α-quartz SiO2 in P3221, Al on Si's site next to C on O's site, charge +1 by r2SCAN meta-GGA (remark: such values missed their lab check) → initial-state Si 2p binding-energy shift from the perfect crystal (one atom 3.4 Å from the defect's centre, the lower in value of 2 sorts there) 0.32 eV, initial-state Si 2p binding-energy shift from the perfect crystal (one atom 3.4 Å from the defect's centre, the higher in value of 2 sorts there) 1.46 eV, initial-state O 1s binding-energy shift from the perfect crystal (one atom 3.4 Å from the defect's centre) 1.00 eV, initial-state O 1s binding-energy shift from the perfect crystal (one atom 3.6 Å from the defect's centre) 1.19 eV, initial-state O 1s binding-energy shift from the perfect crystal (one atom 3.8 Å from the defect's centre) 0.98 eV, initial-state O 1s binding-energy shift from the perfect crystal (one atom 3.9 Å from the defect's centre) 1.01 eV
O in place of one Co atom 0.7 Å below the Si-terminated CoSi2(111) surface, O relaxes off the site by rev-vdW-DF2 → height of O above the clean surface's top atoms 0.88 Å, displacement of O from the lattice site 1.70 Å, distance from O to the nearest Si 1.71 Å, Bader charge of O -1.56 e, largest displacement of a host atom 0.60 Å
Ce-substituted Pca2₁ Hf0.5Zr0.5O2, 18.8% of cation sites, zero external stress, single Hf13Zr13Ce6O64 SQS cell, concerted ferroelectric switching by O migration across the cation layers via Pbcm by r2SCAN meta-GGA (remark: not checked against measurements) → switching barrier 145.5 meV per formula unit, energy of the reversed state relative to the start, with the dopants left in place 2.1 meV per formula unit, spontaneous polarization (half the charge switched along c) 74.4 μC/cm²
IrO2Br2⁺ → O⁺ + IrOBr2 in the gas phase by ωB97M-V//ωB97X-D3(BJ) (remark: not checked against measurements; unsure, as CCSD(T) disagrees) → dissociation energy at 0 K 7.13 eV
wurtzite AlN alloyed with Ca and Ti at 8.33% and 8.33% of the cation sites, respectively, (0001) film, -1% epitaxial strain, one Al40Ca4Ti4N48 SQS supercell by r2SCAN meta-GGA (remark: not checked against measurements) → lattice constant a 3.152 Å, lattice constant c 5.066 Å
InGaZnO4 (amorphous, clean surface), etch step *GaBr + *O + HBr(g) → *GaBr-Br + *O-H (HBr splitting its H-Br bond; once the site has reacted with 1 HBr), at a site with one Ga that starts bonded to O at 1.83, O at 1.86, O at 1.87 and Br at 2.28 Å, 1.16 nm² cell by rev-vdW-DF2//r²SCAN+rVV10 (remark: not checked against measurements; one patch of a glass that a learned potential made) → adsorption energy before reaction (negative if bound) -0.80 eV
the gas-phase dissociative ionization e⁻ + SnMe2(OH) → SnMe(OH) + CH3⁺ + 2 e⁻ by CCSD(T)//ωB97X-D3(BJ) (remark: not checked against measurements) → thermochemical threshold energy at 0 K 11.02 eV
the reaction Si2H6* → SiH3SiH2* + H* on Ru/Si-terminated CsCl-type RuSi(110) by harmonic transition-state theory on RPBE//rev-vdW-DF2 (remark: it probably has a faster way to split) → log10 of the reaction probability per collision from the gas (300 °C) 0.0
tetragonal (P42/nmc) Hf0.5Zr0.5O2 with Y on 6.25% of the cation sites and compensating vacancies on 1.56% of the O sites, clamped to the polar phase's (111) plane at +1% biaxial strain, in its own lowest orientation, one quasi-random Hf15Zr15Y2O63 cell by HSE06 on r²SCAN+rVV10 geometries (remark: the same calculation in r2SCAN+rVV10 missed its lab check; the tetragonal cell is distorted, and is tetragonal only on average) → energy relative to the polar Pca21 film 17.5 meV per formula unit
the gas-phase dissociation Ru(CO)(PMe3) → Ru(PMe3) + CO by r²SCAN-D4//ωB97X-D3(BJ) (remark: not checked against measurements; a ground state's spin is unsure) → bond dissociation energy at 0 K 2.81 eV
SiH2(NMe2)2 adsorbed on bare Rh(111), coverage 1.01 per nm², reacted: split into SiC4H12N2 (on Rh) and 2 × H (on Rh), 2 Si-H bonds opened by r²SCAN+rVV10 (remark: this method missed its lab check; other products may be lower) → reactive adsorption energy from the gas (negative if exothermic) -4.43 eV
Si (silicon), complex formed by carbon on a lattice site and a nickel interstitial defect (C_Si–Ni_i), charge 0, Cs symmetry, local vibrational mode: the 3rd highest of 3 found about its light atoms by RPBE at r²SCAN's lattice (remark: further local modes may be missing) → harmonic wavenumber (64-site cell, one k-point) 585 cm-1
the gas-phase dissociative electron attachment e⁻ + SiF2(NEtMe) → SiF(NEtMe) + F⁻ by r²SCAN-D4//ωB97X-D3(BJ) (remark: not checked against measurements) → thermochemical threshold energy at 0 K 1.43 eV
bare W(110) surface, reaction [C2H3O2]* + AlMe3 → Me* + [C2H3O2]AlMe2* (AlMe3 = trimethylaluminium) at a full inhibitor layer of acetic acid (bound by AcOH → C2H3O2* + ½ H2; 7.4 per nm²), less one molecule per cell,, cell footprint 1.48 nm², gas pressure set to 10 Pa by transition-state theory on optB88-vdW//r²SCAN+rVV10 (remark: not checked against measurements; from a constrained structure, not a true saddle; the final products' energy is unknown; with estimated vibrations) → log10 of the net rate per site in s⁻¹, ignoring competing reactions (150 °C) -30.7, log10 of the net rate per site in s⁻¹, ignoring competing reactions (250 °C) -25.3, log10 of the net rate per site in s⁻¹, ignoring competing reactions (350 °C) -21.5
H + MoOF4 → HF + MoOF3 (abstraction, gas phase) by PBE0-D3(BJ) on a saddle from the learned potential OrbMol-v2 (remark: not checked against measurements; DFT didn't confirm this saddle) → transition-state electronic energy relative to the separated reactants (doublet path) 63.7 kJ/mol
O_3≡Si• defect near the interface of SiO2 on the polar faces of 4H-SiC, 4.6 Å into the amorphous SiO2 from interface 1, the Si face, (0001), of 4H-SiC against SiO2, total charge 0, reaction: Si• + HF → Si-F + H by r²SCAN + transition-state theory with a kT/h prefactor (remark: one path at one site in one model; the released atom ends up bonded, not free; an end point may not be fully relaxed; more than one step, with one saddle converged; the reactants have a lower arrangement; not checked against measurements) → log10 of the zero-point-corrected forward rate per second (at 125 °C) 4.6, log10 of the zero-point-corrected forward rate per second (at 400 °C) 8.2